## Bi4V2O11 (Cm)
r²SCAN results
refractive index for light polarized at θ = 50° from z and φ = 180° from x: 2.219
refractive index for light polarized along the b axis: 2.261
refractive index for light polarized at θ = 40° from z and φ = 0° from x: 2.320
experiment: Bi2VO5.5 (alloy): refractive index = 2.42 (visible range, exact wavelength not stated; sol-gel film annealed at 650 C, spectroscopic ellipsometry)

## Cr5B3 (I4/mcm)
r²SCAN results
pressure shift rate of the highest-frequency vibrational mode: 3.1 cm-1/GPa
Gruneisen parameter of the highest phonon mode: 1.26
minimum mode Grüneisen parameter γ_min (ω ≥ 50 cm-1): 1.0
bulk modulus: 310 GPa

## SrMgH4 (Cmc2_1)
r²SCAN results
upper limit of the phonon spectrum: 1459 1/cm
highest LO phonon frequency at Γ: 1444 1/cm
average phonon frequency: 668 1/cm
Debye temperature Θ_D based on the mean phonon frequency ⟨ω⟩: 1282 K
largest gap in the phonon spectrum: 44 1/cm
E_ZPE: 124.2 meV/atom

## epsilon-Cu3Sn (Cmcm), Cu 2p level, reference: copper, in space group 225
r²SCAN results
electron binding energy with the Fermi level taken as zero: 933.24 eV
binding energy shift ΔE_B: 0.54 eV
initial-state contribution to the binding energy shift: 0.32 eV
core-hole screening contribution to the binding energy shift: 0.23 eV